{"formula": "SiHCl3 on Si-terminated NbSi2(10-12) with 3.9 preadsorbed N(CH3)2 per nm²", "case": "A = 1.53 nm²", "xc": "rev-vdW-DF2", "net adsorbate charge (Bader partitioning of the electron density) [e]": 0.00, "ΔΦ_ads [eV]": 0.21, "top harmonic vibrational frequency of the adsorbed species [cm^-1]": 2219}
{"formula": "SiH3SiH2SiH2 adsorbed on Si-terminated MnP-type RhSi(011) (axes b < a < c) precovered with 4.4 PF3 per nm²", "case": "A = 1.58 nm²", "xc": "rev-vdW-DF2", "net adsorbate charge (Bader partitioning of the electron density) [e]": 0.02, "ΔΦ_ads [eV]": -0.37, "top harmonic vibrational frequency of the adsorbed species [cm^-1]": 2186}
{"formula": "SiH2Cl adsorbed on the Si-terminated Mo3Si(110) surface pre-covered by 17.0 O nm⁻²", "case": "A = 1.35 nm²", "xc": "rev-vdW-DF2", "remark": "the surface itself rearranges; the layer rearranges into a lower form than its reference; the layer has a lower arrangement that the search missed; the search may have missed a lower arrangement of the layer; may include a further rebuilding of the surface", "net adsorbate charge (Bader partitioning of the electron density) [e]": -0.12, "ΔΦ_ads [eV]": -0.53, "top harmonic vibrational frequency of the adsorbed species [cm^-1]": 2187}
{"formula": "CH3CO adsorbed on Ni-terminated δ-Ni2Si(100) (axes b < a < c) precovered with 15.3 Si per nm²", "case": "A = 1.05 nm²", "xc": "rev-vdW-DF2", "remark": "the surface itself rearranges", "net adsorbate charge (Bader partitioning of the electron density) [e]": -1.94, "ΔΦ_ads [eV]": -0.04, "top harmonic vibrational frequency of the adsorbed species [cm^-1]": 3001}
{"formula": "atomic Rh adsorbed on Al/Rh-terminated RhAl(110) precovered with 7.9 P per nm²", "case": "A = 1.01 nm²", "xc": "rev-vdW-DF2", "remark": "the surface itself rearranges; the layer has a lower arrangement that the search missed; the search may have missed a lower arrangement of the layer", "net adsorbate charge (Bader partitioning of the electron density) [e]": -0.43, "ΔΦ_ads [eV]": -0.01, "top harmonic vibrational frequency of the adsorbed species [cm^-1]": 179}
{"formula": "atomic H adsorbed on Ru(10-15) precovered with 1.2 dmbd per nm²", "case": "1.69 nm² cell, dmbd: 2,3-dimethylbutadiene", "xc": "rev-vdW-DF2", "net adsorbate charge (Bader partitioning of the electron density) [e]": -0.29, "ΔΦ_ads [eV]": 0.04, "top harmonic vibrational frequency of the adsorbed species [cm^-1]": 1283}
{"formula": "NH2 on Mo(321) precovered with 1.2 ethylbenzene molecules per nm²", "case": "1.67 nm² cell, PhEt: ethylbenzene", "xc": "rev-vdW-DF2", "net adsorbate charge (Bader partitioning of the electron density) [e]": -0.53, "ΔΦ_ads [eV]": -0.16, "top harmonic vibrational frequency of the adsorbed species [cm^-1]": 3420}
{"formula": "BHCl adsorbed on the Rh(100) surface", "xc": "rev-vdW-DF2", "remark": "some starts fell apart, so it may be short-lived", "net adsorbate charge (Bader partitioning of the electron density) [e]": -0.04, "ΔΦ upon adsorption (1 adsorbate per 1.16 nm²) [eV]": -0.06, "top harmonic vibrational frequency of the adsorbed species [cm^-1]": 2516}
{"formula": "CoCl2 on Si-terminated CoSi2(111) with 5.4 preadsorbed CH3 per nm²", "case": "A = 1.12 nm²", "xc": "rev-vdW-DF2", "remark": "the surface itself rearranges; the layer rearranges into a lower form than its reference", "net adsorbate charge (Bader partitioning of the electron density) [e]": -1.29, "ΔΦ_ads [eV]": 0.31, "top harmonic vibrational frequency of the adsorbed species [cm^-1]": 275}
{"formula": "CoCp2 adsorbed on fluorinated β-Ga2O3(010), with 2.9 terminal F and 8.7 bridging F per nm²", "case": "not dissociated, surface concentration 0.73E14 cm-2", "xc": "r2SCAN+rVV10", "remark": "the surface is metastable, as it has a lower form; a bond of the surface opens", "Bader net charge on the adsorbed molecule or its fragments [e]": 0.48, "shift in the local vacuum level above the surface upon adsorption [eV]": -1.65, "adsorbate magnetic moment, Hirshfeld spin analysis, magnitude [Bohr magnetons]": 0.85}
{"formula": "RuO4 adsorbed on GaN(0001), with OH on three in four of the top Ga atoms and H2O on the rest", "case": "coverage 0.95 per nm², intact", "xc": "r2SCAN+rVV10", "remark": "the slab has an unscreened polarization field; the surface is metastable, as it has a lower form", "Bader net charge on the adsorbed molecule or its fragments [e]": -0.04, "shift in the local vacuum level above the surface upon adsorption [eV]": 0.13}
{"formula": "Cl2 on bare C-type (bixbyite) In2O3(111)", "case": "not dissociated, surface concentration 0.56E14 cm-2", "xc": "r2SCAN+rVV10", "remark": "at best metastable, as a reacted form is lower in r2SCAN+rVV10", "Bader net charge on the adsorbed molecule or its fragments [e]": -0.09, "shift in the local vacuum level above the surface upon adsorption [eV]": -0.05}